First-principles data

MACE-MPA-0 (machine-learned potential) predicts that perovskite YScO₃ (+1.5% isotropic strain within the (001) plane) has a strain energy of 4.986 meV/atom and an avg. in-plane stress (+ = tension) of 4.152 GPa. PET-OMAD-S (machine-learned potential) predicts that ordered CdTe₀.₇₅Se₀.₂₅ in #215 (+3% isotropic strain within the (111) plane) has a strain energy of 12.92 meV/atom and an avg. in-plane stress (+ = tension) of 2.072 GPa. GFN1-xTB (tight binding) predicts that ordered Si₀.₅Sn₀.₅ in #160 (-1% isotropic strain within the (0001) plane) has a strain energy of 1.909 meV/atom and an avg. in-plane stress (+ = tension) of -1.127 GPa. DFT-PBE predicts that Al₅InWO₁₂ in #1 (-0.5% isotropic strain within the (001) plane) has a strain energy of 0.477 meV/atom and an avg. in-plane stress (+ = tension) of -1.349 GPa. DFT (LDA) predicts that ZnGeN2 in R3m (+1.6% biaxial strain in the (0001) plane, other dimensions held) has a strain energy of 7.292 meV/atom and an avg. in-plane stress (+ = tension) of 6.501 GPa. PET-OMAD-S+D3(BJ) (machine-learned potential) gives Mg₃PAs in #67 (uniaxial [001] strain of -2.4%) a strain energy of 3.654 meV/atom and a longitudinal stress in uniaxial tension (+) or compression (−) of -2.253 GPa. vdW-DF2 gives beta-quartz SiO₂ (applied [0001]–[11-20] shear of +2.4%) a strain energy of 0.013 meV/atom and a shearing stress of 0.196 GPa. PET-OMat-S+D3(BJ) (machine-learned potential) gives KNaNiF₄ in #107 (uniaxial [110] strain of -1%) a strain energy of 0.281 meV/atom and a longitudinal stress in uniaxial tension (+) or compression (−) of -0.646 GPa. PET-MAD-S 1.6 (machine-learned potential) gives HfTi3Si4 in Pmn21 (-1.5% biaxial strain in the (001) plane) a strain energy of 6.742 meV/atom and an avg. in-plane stress (+ = tension) of -4.813 GPa. DFT-PBEsol predicts that LiSbSe₂ in #141 (+1.5% biaxial strain in (100), no Poisson relaxation) has a strain energy of 3.668 meV/atom and an avg. in-plane stress (+ = tension) of 1.724 GPa. revPBE predicts that RbAu in #221 (-1.5% isotropic strain within the (001) plane) has a strain energy of 1.194 meV/atom and an avg. in-plane stress (+ = tension) of -0.373 GPa. EAM (force field) predicts that Fe₃Co₄PtPd₄ in #25 (-1.5% isotropic strain within the (010) plane) has a strain energy of 3.253 meV/atom and an avg. in-plane stress (+ = tension) of -2.780 GPa. PBE+D3(BJ) predicts that TiSn₃S₃Se₅ in #156 (+1% biaxial strain in (0001), no Poisson relaxation) has a strain energy of 2.016 meV/atom and an avg. in-plane stress (+ = tension) of 1.411 GPa. DFT-PBE predicts that Cd5SSe2Te2 in R3m (-1.5% biaxial strain in the (0001) plane) has a strain energy of 3.739 meV/atom and an avg. in-plane stress (+ = tension) of -1.129 GPa. PET-OMat-S (machine-learned potential) predicts that HfSnS₄ in #65 (+2% isotropic strain within the (001) plane) has a strain energy of 5.783 meV/atom and an avg. in-plane stress (+ = tension) of 1.929 GPa. r2SCAN+rVV10 predicts that PbSiGe2 in P3m1 (+2.4% shear strain between [11-20] and [1-100]) (remark: doubtful: it includes the strain energy of another functional's geometry) has a strain energy of 1.616 meV/atom. DFT-r2SCAN predicts that AlSn in #187 (uniaxial [0001] strain of -3%) (remark: doubtful) has a strain energy of 8.431 meV/atom. PET-OMat-S (machine-learned potential) gives Co₃PtNi₃ in #160 (uniaxial [0001] strain of -2%) a strain energy of 4.763 meV/atom and a longitudinal stress in uniaxial tension (+) or compression (−) of -6.560 GPa. PET-OMat-S (machine-learned potential) gives Ba₂TiSnO₆ in #123 (+4.5% biaxial strain in (001), no Poisson relaxation) a strain energy of 52.02 meV/atom and an avg. in-plane stress (+ = tension) of 11.79 GPa. PET-MAD-S 1.6 (machine-learned potential) predicts that 6H-SiC (uniaxial [11-20] strain of -0.5%) has a strain energy of 0.343 meV/atom and a longitudinal stress in uniaxial tension (+) or compression (−) of -2.144 GPa. MACE-MPA-0 (machine-learned potential) predicts that Ta2Nb2Mo2C3 in C2/m (+3% biaxial strain in the (001) plane) has a strain energy of 31.28 meV/atom and an avg. in-plane stress (+ = tension) of 11.56 GPa. DFT-PBEsol gives Ba2BiTaO6 in R-3 (+2.4% biaxial strain in the (10-10) plane, other dimensions held) (remark: doubtful: the cells may differ in a second way, such as a distortion that only some of them made, so their differences needn't come from the stated change) a strain energy of 13.93 meV/atom and an avg. in-plane stress (+ = tension) of 6.188 GPa. GFN1-xTB (tight binding) predicts that In₂Ga₂N₃As in #6 (uniaxial [100] strain of -1.5%) has a strain energy of 1.167 meV/atom and a longitudinal stress in uniaxial tension (+) or compression (−) of -1.519 GPa. Stillinger-Weber (force field) predicts that ordered Cd₀.₇₅Hg₀.₂₅Te in #8 (-1.5% isotropic strain within the (010) plane) has a strain energy of 3.557 meV/atom and an avg. in-plane stress (+ = tension) of -1.114 GPa.